Calculated properties

- AuAl2 (Fm-3m), Mo migration by the vacancy mechanism, on Al's site, paired with a vacancy of Al: DFT (r2SCAN) (remark: this method missed its lab check; may not be converged with the cell's size) E_a for diffusion at constant c_v 1.00 eV
- combined attack of HF and H3O⁺ on an Al(OH)F(H2O)-NHAl(OH)2(H2O) cluster representing AlN with Al–N bond rupture in aqueous medium, with 3 extra waters treated explicitly, 1 mol L⁻¹ preassembled etchant, metal first coordinates the incoming group: ωB97M-V/SMD//B3LYP-D4 (remark: this method missed its lab check; the metal has fewer neighbors than in many solids, so may react far more easily than its film; the metal may hold too few waters; ωB97M-V's barriers on metals are below measured ones; forms with a further bridge, which can be much lower, were left out) gas-phase electronic component of the free-energy barrier at 25 °C 174.4 kJ/mol, solvation part of ΔG_act (continuum model, T = 25 °C) -122.9 kJ/mol, zero-point component ΔE_ZPE of the Gibbs activation energy at 25 °C -1.3 kJ/mol, thermal correction to ΔH‡ at 25 °C (ZPE not included) -2.2 kJ/mol, activation entropy term −TΔS‡ at 25 °C 5.1 kJ/mol
- intermediate of the gas-phase ligand exchange Co(acac)2 + SiCl4 → Co(acac)Cl + SiCl3OC(CH3)(CHC(CH3)(O)), quartet, with both the old and the new bonds; acac: acetylacetonate: ωB97X-D3(BJ) d(Si–O) for the bond formed by the reaction 1.69 Å, Mayer bond order of the Si–O bond formed in the reaction 0.94
- Fe(110) with an adatom, reaction Fe* + 2 HCl(g) + 2 PMe3(g) → FeCl2(PMe3)2(g) + H2(g) at the added Fe atom (originally bonded to 4 Fe), 1.44 nm² cell: r2SCAN+rVV10 (remark: not checked against measurements) total reaction energy per atom removed -2.80 eV
- Ge(100)-2×1 saturated with one SH and one H per dimer (SH groups aligned on one side of the row), band of the Hf-Cl stretch of Cl bonded to Hf (the lower in wavenumber of 2 such; one mode per cell) at the reacting site after the step S-H* + HfCl4 → S-HfCl3* + HCl, 1.3 nm² supercell: rev-vdW-DF2 (remark: the product may have lower forms) harmonic vibrational frequency 309 cm-1
- amorphous oxide with a metal composition of In:Ga:Zn = 2:1:1, In atom (bonded to 5 O; 3.57 Å from the defect) at an O vacancy with one H 2.6 Å away (charge -1; as H on metal; the missing O was bonded to 1 In, 1 Ga and 2 Zn; the metals nearest to the vacant site are Ga at 1.6 Å, In at 1.7 Å, Zn at 2.2 Å, Zn at 2.3 Å and Zn at 3.6 Å): HSE06 on r2SCAN geometries (remark: such values missed their lab check, which had only other elements; a learned potential made the glass; metals trap two of the electrons, and in HSE06 such forms are almost never as stable as charge +1; the sign means little, as η is near 1) indium-115 quadrupolar coupling C_Q -297 MHz
- hexagonal La2O3, Sr_La-Si_La complex, charge -2, atom: Sr with 7 O at 2.44 to 3.03 Å, part of the defect: PBEsol ΔSCF on r2SCAN geometries (remark: such values missed their lab check, which had only other elements) Sr 3d BE shift referenced to the strontium-on-lanthanum defect with charge -1 0.29 eV
- amorphous oxide with a metal composition of In:Ga:Zn = 1:1:4, O atom (bonded to 1 In and 3 Zn; 3.69 Å from the defect) at interstitial H (charge -1; as a hydroxyl; nearest metals Zn at 2.3 Å, Zn at 2.7 Å, Zn at 2.7 Å, Ga at 2.8 Å and In at 2.8 Å): DFT (r2SCAN) (remark: such values missed their lab check; a learned potential made the glass; metals trap two of the electrons, and in HSE06 such forms are almost never as stable as charge +1; includes a lasting rearrangement of the glass) ¹⁷O C_Q -2.12 MHz, electric field gradient asymmetry parameter 0.55
- Si(100)-(2×1), with one H on each dimer atom, band of the symmetric Ir-O stretch of O bonded to C and Ir (mixed with the C-C stretch of CH3 bonded to C; one mode per cell) at the reacting site after the step Si-H* + Ir(acac)3 → Si-Ir(acac)2* + Hacac, 1.2 nm² cell: rev-vdW-DF2 (remark: not checked against measurements; the product may have lower forms) surface-normal component of the infrared intensity per cell 0.0 km/mol
- the reaction Ru(cymene)(chd)* → Ru(chd)* + cymene* on Ru(0001) precovered with 5.0 O per nm², 1.59 nm² cell, chd: 1,3-cyclohexadiene, cymene: p-cymene: harmonic transition-state theory on RPBE//rev-vdW-DF2 (remark: any barrier to entering the layer is left out; DFT didn't follow the whole path; may be too fast, as any rise to the separated fragments isn't counted) log10 of the reactive sticking coefficient at 300 °C, neglecting site blocking by the layer -28.4
- solid Fe2(C2H4OSe2)(CO)6 (C2H4OSe2 has SMILES [Se-]COC[Se-]), molecular crystal, space group P21, 2 formula units per primitive cell, an ordered model of a disordered crystal: r2SCAN-D4//rev-vdW-DF2 (remark: the same calculation in rev-vdW-DF2 missed its lab check on differences between like compounds; melting and decomposition are ignored; this method overstates metal-organics' vapor pressures, on average over tenfold) log10(p_vap/Pa) at 25 °C -0.2, log10(p_vap/Pa) at 75 °C 2.3, log10(p_vap/Pa) at 125 °C 4.1, sublimation point at 1 Torr 345 K
- V_N near the interfaces of SiO2 on polar-terminated Al0.25Ga0.75N, 3.9 Å into the Al0.25Ga0.75N from interface 1, the metal face, (0001), of Al0.25Ga0.75N against SiO2, at a site bonded to 2 Al + 2 Ga, Fermi level at the VBM of Al0.25Ga0.75N, against N2 molecules: HISS (remark: one site in one model; not checked against measurements) E_form(q = -1) 9.14 eV
- single interstitial Ag atom in a-Ga2O3, charge q = +1, average of all cells: r2SCAN+rVV10 on r2SCAN geometries (remark: not checked against measurements; a learned potential made the glass; a lower path may be missing) E_m for migration 10 Å away from the lowest-energy site 2.69 eV
- Langmuir–Hinshelwood step MoF6* + Zn* → MoF5* + ZnF* on the (110) surface of Mo precovered with 14.3 Zn per nm², 1.12 nm² surface supercell: harmonic transition-state theory on r2SCAN+rVV10//rev-vdW-DF2 (remark: the same calculation in rev-vdW-DF2 missed its lab check on clean surfaces' barriers; the barrier may be too low, as DFT didn't follow the whole path; DFT didn't follow the whole path; may be too fast, as any rise to the separated fragments isn't counted) common logarithm of the rate constant of the forward reaction in s⁻¹ per site, at 200 °C and unit coverages 11.2, common logarithm of the rate constant of the forward reaction in s⁻¹ per site, at 300 °C and unit coverages 11.3, common logarithm of the rate constant of the forward reaction in s⁻¹ per site, at 400 °C and unit coverages 11.3
- hydroxylated α-Al2O3(0001), with 15.3 bridging OH per nm², band of the twist of CH2 bonded to C and Ru (mixed with the rock of CH3 bonded to C; rock of CH2 bonded to C and Ru; one mode per cell) at the reacting site after the step Ru(dmbd)(CO)3 → Ru(dmbd)(CO)2* + CO (dmbd = 2,3-dimethylbutadiene), 1.4 nm² cell: rev-vdW-DF2 (remark: such values missed their lab check in r2SCAN+rVV10; the product may have lower forms) harmonic vibrational frequency 1003 cm-1
- the gas-phase abstraction MoHCp(CO)3 + CH3 → MoCp(CO)3 + CH4: PBE0-D3(BJ)//ωB97X-D3(BJ) (remark: the same calculation in ωB97M-V missed its lab check on activation energies) enthalpic barrier at 298 K from infinitely separated reactants along the doublet reaction path -6.6 kJ/mol
- Co(CH2CHCH2)(CO)2 adsorbed on the Co/Si-terminated CoSi2(110) surface: rev-vdW-DF2 longest intra-adsorbate C-O bond length 1.17 Å
- amorphous oxide with a metal composition of In:Ga:Zn = 2:3:1, O atom (bonded to 3 Ga; 2.78 Å from the defect) at an O vacancy (charge 0; the missing O was bonded to 1 In and 2 Ga; nearest metals In at 1.3 Å, Ga at 1.8 Å, Ga at 2.4 Å, In at 3.3 Å and Zn at 3.5 Å): DFT (r2SCAN) (remark: not checked against measurements; a learned potential made the glass; with the core hole its sign may differ) O 1s binding energy shift without final-state effects, relative to the O average in the defect-free film -0.13 eV, O 1s binding energy shift in the initial-state approximation, relative to the same atom without the defect 0.03 eV
- amorphous In-Zn mixed oxide with a molar In-to-Zn ratio of 2:1, O atom (bonded to 3 In and 1 Zn; 4.00 Å from the defect) at two interstitial H from a split H2 (charge 0; as one H on metal and a hydroxyl; the metals nearest to either H are Zn at 1.7 Å, In at 2.1 Å, In at 2.6 Å, In at 2.8 Å and In at 2.9 Å): DFT (r2SCAN) (remark: such values missed their lab check; a learned potential made the glass) ¹⁷O C_Q 2.91 MHz, electric field gradient asymmetry parameter 0.33
- zincblende ZnO with 12.5% Ga and 6.25% charge-compensating vacancies on the cation sublattice, 0 GPa, Zn39Ga6O48 quasirandom supercell, single configuration: HSE06 on r2SCAN+rVV10 geometries (remark: this method missed its lab check) calculated band gap (counting any defect levels) 2.3 eV
- α-quartz SiO2 (P3221), Mg on Si's site next to interstitial Li, net spin 2 μB at charge +1 and 1 μB at charge 0: hybrid DFT (HSE06) (remark: the spin is unsure; such values missed their lab check) spectral width of the emission at T = 0 K (e⁻ capture, initial q = +1) 0.55 eV
- NaCl-type AlN with 4.17% Ga and 4.17% La substitution on the cation sublattice, 0 GPa, Al44Ga2La2N48 quasirandom supercell, single configuration: DFT-LDA (remark: the same calculation in r2SCAN+rVV10 missed its lab check) relative energy with respect to the wurtzite phase 329.8 meV per formula unit
- Si0.5Ge0.5(100), with OH on each dimer's Si and H on its Ge, on alternate sides of the row, band of the antisymmetric C-H stretch of CH3 bonded to N (the lower in wavenumber of 2 such; 8 modes per cell) at the reacting site after the step O-H* + Hf(NMe2)4 → O-Hf(NMe2)3* + HNMe2, 1.2 nm² supercell: DFT (PBEsol) (remark: one random arrangement of the alloy; the product may have lower forms) intensity-weighted mean harmonic frequency 2919 cm-1
- H transfer from adsorbed SiHCH2CHCH2 to the Ni/Si-terminated NiSi(010) surface (unit cell with b < a < c) to give SiCH2CHCH2* and H*: rev-vdW-DF2 (remark: not checked against measurements) reaction energy for separately adsorbed reactants and products 0.00 eV
- an O vacancy near the interface of HfO2/SiO2 on Si(110), 2.0 Å into the amorphous SiO2 from interface 3, the second interface of SiO2 with HfO2, total charge +1, reaction: H in the O vacancy → the vacancy + H on a nearby anion: HISS + transition-state theory with a kT/h prefactor (remark: one path at one site in one model; the products have a lower arrangement; not checked against measurements) decadic logarithm of the ZPVE-corrected rate constant of the reverse reaction in s⁻¹ at 125 °C 8.2, decadic logarithm of the ZPVE-corrected rate constant of the reverse reaction in s⁻¹ at 400 °C 10.4
- gas-phase oxidative addition of Si2H6 at Ir(hfac)(CO)2 to form Ir(SiH3)2(hfac)(CO)2, hfac: hexafluoroacetylacetonate: ωB97X-D3(BJ) Ir partial charge in the first reactant (Hirshfeld scheme) 0.10 e, d(Si–Si) of the reacting bond in the second reactant 2.33 Å, Si–Si Mayer BO (reacting bond of reactant 2) 0.95, Hirshfeld charge of the reacting Si atom in the second reactant 0.2 e
- wurtzite ZnO (#186), point defect Cr_Zn, q = +2, S = 2/2, without phonon–carrier scattering, n_def = 1×10²⁰ cm⁻³: PBEsol (partly with r2SCAN force constants) + T-matrix and Boltzmann transport (remark: the same calculation in r2SCAN missed its lab check on dopants that give free carriers; leaves out scattering by the defect's spin or reorientation) average inverse relaxation time for phonon-defect scattering at 1.5 THz (mass term only) 0.042 ns⁻¹, average inverse relaxation time for phonon-defect scattering at 2 THz (mass term only) 0.15 ns⁻¹, average inverse relaxation time for phonon-defect scattering at 3 THz (mass term only) 2.0 ns⁻¹, average inverse relaxation time for phonon-defect scattering at 4 THz (mass term only) 3.9 ns⁻¹
- TaN (#225), freestanding 0.88-nm-thick (100)-oriented thin film, thickness of 4 atomic planes: DFT (r2SCAN) (remark: not checked against measurements) energy per atom relative to the bulk crystal at 0 K 0.127 eV atom⁻¹, energy relative to bulk, normalised to the nominal surface area (T = 0 K) 0.84 J/m2
- SiHCl2 adsorbed on Ru/Si-terminated CsCl-type RuSi(110) precovered with 14.4 Si per nm², 0.97 nm² cell: r2SCAN+rVV10//rev-vdW-DF2 (remark: the same calculation in rev-vdW-DF2 missed its lab check on clean surfaces) formation energy w.r.t. HCl(g) + SiH4(g) + H2(g) -2.18 eV, ΔE_ads relative to the clean surface (positive = weaker adsorption) 1.10 eV
- ZrO2:Lu (Pca2₁, 6.25% cation-site substitution, 1.56% of O sites vacant for charge balance), biaxially strained (0%) (001) film, single Zr30Lu2O63 SQS, coherent polarization reversal, O-crossing path through Pbcm (cation planes traversed): DFT (PBEsol) (remark: not checked against measurements) ferroelectric switching barrier 142.4 meV per formula unit, energy of the switched state relative to the initial state, with the dopant sites unchanged 1.9 meV per formula unit, spontaneous polarisation along c, taken as half the switched charge 66.2 μC/cm²
- rhombohedral perovskite LaAlO3, point defect Ge_La: DFT (r2SCAN) net atomic charge of Ge from Bader analysis, defect charge state +1 2.34 e, net atomic charge of Ge from Bader analysis, defect charge state -1 1.32 e
- gas-phase dissociative ionization e⁻ + Te(NH2)(OtBu) → Te(OtBu) + NH2⁺ + 2 e⁻: r2SCAN-D4//ωB97X-D3(BJ) (remark: not checked against measurements) E_th (thermochemical, 0 K) 13.32 eV